DFT results

Task: estimate the HSE06 result for Cs₂TlInBr₆ (#14).
Answer: theoretical direct gap Eg^dir 3.23 eV and theoretical band-gap energy (incl. SOC) 2.47 eV

Task: estimate the HSE06 result for BaZr₄N₆ (#63).
Answer: theoretical direct gap Eg^dir 1.26 eV and theoretical band-gap energy (incl. SOC) 1.25 eV

Experimentally, AlF3 (R-3c) has a band gap of 11.0 eV (approximate value).
Q: What does HSE06 give for cubic AlF₃?
A: The theoretical direct gap Eg^dir is 10.95 eV.

Q: What does HSE06 give for CsGa(SeO₄)₂ (#12)?
A: The theoretical direct gap Eg^dir is 5.24 eV.